Ga2Au2Sr [P4/nmm, #129], at a pressure of 4 GPa; HSEsol+SOC; computed band-gap energy 0.00 eV
ZnS [P3m1, #156]; DFT (PBEsol); E_f -0.83 eV/atom; vs experiment: ZnS (phase not stated): formation enthalpy = -205.98 kJ/mol (298.15 K)
RuYPO [P4/nmm, #129], -1% (001) biaxial strain; DFT (PBEsol); density of states within about 0.2 eV of the Fermi energy 0.299 states/eV per atom; ΔE vs. the undeformed cell 2.528 meV per atom; direction-averaged in-plane stress σip (positive for tension) -2.557 GPa
AuLaCaSSe2 [Cmcm, #63], at a pressure of 6 GPa; DFT (PBEsol); harmonic mean of the directional hole effective masses 0.485 m_0
Al8Ga4PtPdLa2 [I4/mmm, #139]; r²SCAN+rVV10; E_f -0.73 eV/atom
CoCuLuBaO5 [P4mm, #99]; DFT (PBEsol); density of states within about 0.2 eV of the Fermi energy 0.475 states/eV per atom; spin polarization around the Fermi energy -30.93 %; maximum local spin moment 0.150 μB
V6MnCo [Cmmm]; r2SCAN meta-GGA; lattice parameter along the a axis 5.806 Å; unit-cell parameter b 17.41 Å; lattice constant c 5.806 Å; mass density 7.120 g/cm³; mean NN distance 2.504 Å; shortest Co–neighbor distance in the first coordination shell 2.520 Å
Bi2OS2 [P4/nmm]; MACE-MPA-0+D3(BJ) (machine-learned potential); bulk modulus B 75 GPa